With r2SCAN+rVV10, we obtain for BaHg2Tl2 (space group P42/mnm) a mass per unit volume of 10.68 g cm⁻³, a formation energy ΔEcp relative to the most competing phases of -11 meV/atom, a cohesive energy per atom of 2.09 eV per atom and an electronic DOS g(EF) of 0.40 per eV per atom. Calculations on PbVTiC (space group P-3m1) with DFT-PBEsol yield a mass per unit volume of 9.06 g cm⁻³, a formation energy ΔEcp relative to the most competing phases of 80 meV/atom and an electronic DOS g(EF) of 0.54 per eV per atom.